Calculated properties

[r2SCAN meta-GGA] Ga dangling bond back-bonded to three N atoms near the interface of Si3N4 on the polar faces of Al0.25Ga0.75N, 0.6 Å into the Al0.25Ga0.75N from interface 1, the metal face, (0001), of Al0.25Ga0.75N against Si3N4, total charge 0, reaction: among the atoms of Ga• + HF, a step that breaks Al-H and N-H and forms H-H (remark: one path at one site in one model; a carrier stays in the bands, so the reacting atoms have another charge; not checked against measurements): reaction energy (final less initial state) = 0.88 eV
[LC-ωPBE] threefold-coordinated Ga atom with one dangling bond and three N neighbours, near the interface between SiO2 and GaN(1-100), 0.7 Å into the GaN from interface 2, total charge 0, reaction: Ga• + H2 → Ga-H + H (remark: one path at one site in one model; not checked against measurements): reaction energy (final less initial state) = 1.03 eV
[r2SCAN+rVV10] oxygen vacancy (V_O) close to the interface between amorphous ZrO2 and amorphous Al2O3, 0.1 Å into the amorphous Al2O3 from interface 1, total charge 0, reaction: the O vacancy + H2 → 2 H on its cations (remark: one path at one site in one model; the start was held apart, and is no minimum; the H2 is bound to the site; not checked against measurements): reaction energy (final less initial state) = -1.36 eV
[r2SCAN+rVV10] a regular Ga-O bond near the interface of amorphous HfO2 on amorphous InGaZnO4, 1.4 Å into the amorphous InGaZnO4 from interface 1, total charge 0, reaction: among the atoms of Ga-O + HF, a step that breaks Ga-O, In-O, In-O, In-O, In-F, In-O, In-O, Zn-O, Zn-O, O-Hf, O-Hf and Hf-O and forms Ga-F, Ga-O, Ga-O, Ga-O, In-O, In-O, In-O, In-O, Zn-O, O-Hf, Hf-O, Hf-O and Hf-H (remark: one path at one site in one model; may include a change elsewhere in the stack; not checked against measurements): reaction energy (final less initial state) = 1.15 eV
[HSE06 hybrid DFT] O vacancy near the interface between monoclinic HfO2(001) and amorphous SiO2, HfO2 on top, 2.2 Å into the amorphous SiO2 from interface 1, total charge 0, reaction: Si-Si + H2O → Si-OH + H-Si (remark: one path at one site in one model; an end point may not be fully relaxed; not checked against measurements): reaction energy (final less initial state) = -0.95 eV
[HSE06 hybrid DFT] regular Al-O bond near the interface of Al2O3 on Al0.25Ga0.75N(0001), 1.6 Å into the amorphous Al2O3 from interface 1, the Ga face, (0001), of Al0.25Ga0.75N against Al2O3, total charge 0, reaction: among the atoms of Al-O + H2O, a step that breaks Ga-O, O-Al, O-Al, Al-O and O-H and forms Ga-O, Al-O, O-H, O-Al, Al-O, Al-O and Al-O (remark: one path at one site in one model; not checked against measurements): reaction energy (final less initial state) = -0.61 eV
[r2SCAN meta-GGA] near-interface V_O at Si(001)/SiO2, interface model 2, 0.3 Å into the amorphous SiO2 from interface 1, total charge +1, reaction: among the atoms of Si-H-Si, a step that breaks Si-H and forms Si-Si and O-H (remark: one path at one site in one model; not checked against measurements): reaction energy (final less initial state) = 0.96 eV
[RPBE] a Si dangling bond (backed by two Ge and one O) near the interface of HfO2/SiO2 on Si0.75Ge0.25(001) strained to Si, 0.4 Å into the Si0.75Ge0.25 from interface 4, the lower (001) face of Si0.75Ge0.25 against SiO2, total charge 0, reaction: Si-H → bare Si + H on a nearby anion (remark: one path at one site in one model; the end is hardly a minimum; the products have a lower arrangement; the same calculation in HSE06 missed its lab check): reaction energy (final less initial state) = 2.29 eV
[r2SCAN+rVV10] ordinary bond between two Si atoms near the boundary between SiO2 and Si0.75Ge0.25(001) epitaxially strained to Si, 1.6 Å into the Si0.75Ge0.25 from interface 1, total charge 0, reaction: Si-Si + HCl → Si-Cl + H-Si (remark: one path at one site in one model; not checked against measurements): reaction energy (final less initial state) = 0.47 eV
[r2SCAN meta-GGA] V_O near the Si4O5N2/Si(001) interface, 4.7 Å into the amorphous Si4O5N2 from interface 1, total charge 0, reaction: among the atoms of Si-Si + H2, a step that breaks H-H and forms Si-H and Si-H (remark: one path at one site in one model; may include a change elsewhere in the stack; not checked against measurements): reaction energy (final less initial state) = -2.64 eV
[r2SCAN meta-GGA] normal Ga-O bond near the interface of a-Al2O3 on a-InGaZnO4, 2.3 Å into the amorphous InGaZnO4 from interface 1, total charge 0, reaction: among the atoms of Ga-O + HF, a step that breaks Ga-O and O-H and forms O-H (remark: one path at one site in one model; not checked against measurements): reaction energy (final less initial state) = -0.16 eV
[r2SCAN+rVV10] Si dangling bond with three O back bonds near the interface of SiO2 on 4H-SiC{0001} polar faces, 4.6 Å into the amorphous SiO2 from interface 1, the Si face, (0001), of 4H-SiC against SiO2, total charge 0, reaction: Si• + HF → Si-F + H (remark: one path at one site in one model; the released atom ends up bonded, not free; an end point may not be fully relaxed; the reactants have a lower arrangement; not checked against measurements): reaction energy (final less initial state) = -3.30 eV
[HISS] ordinary near-interface As–As bond in Al2O3/In0.5Ga0.5As(001) (As-terminated substrate), 1.2 Å into the In0.5Ga0.5As from interface 1, the upper As-terminated (001) face of In0.5Ga0.5As against Al2O3, total charge 0, reaction: among the atoms of As-As + HF, a step that breaks As-As, Al-O and F-H and forms As-As, As-H, Al-F and Al-F (remark: one path at one site in one model; an end point may not be fully relaxed; not checked against measurements): reaction energy (final less initial state) = -1.77 eV
[RPBE] HfO2-on-SiO2 double layer on Si(110), Si dangling bond (backed by three Si, a centre of the Pb family) near the interface, 0.7 Å into the Si from interface 1, the upper (110) face of Si against SiO2, total charge 0, reaction: Si• + H2 → Si-H + H (remark: one path at one site in one model; the end was held apart, and is no minimum; the same calculation in HSE06 missed its lab check): reaction energy (final less initial state) = 1.12 eV
[r2SCAN meta-GGA] a Si dangling bond (backed by two Si and one O) near the interface of Al2O3 on Si(001), 0.6 Å into the Si from interface 1, the upper (001) face of Si against Al2O3, total charge 0, reaction: Si• + HF → Si-F + H (remark: one path at one site in one model; the released atom ends up bonded, not free; not checked against measurements): reaction energy (final less initial state) = -0.25 eV
[r2SCAN+rVV10] N(Si)2 dangling-bond defect near the interfaces of Si3N4 with the polar faces of GaN, 4.8 Å into the amorphous Si3N4 from interface 2, the N face, (000-1), of GaN against Si3N4, total charge 0, reaction: N-H + H′2 → N-H′ + HH′ (remark: one path at one site in one model; not checked against measurements): reaction energy (final less initial state) = 0.00 eV